Simulation summary

When the (110) facet of iron nickel boride (Fe$_3$NiB$_2$) (Fmm2) (5.3 Å thick) is calculated with DFT (PBE) (remark: doubtful: it includes the strain energy of another functional's geometry), the surface formation energy is 2.6 J/m^2.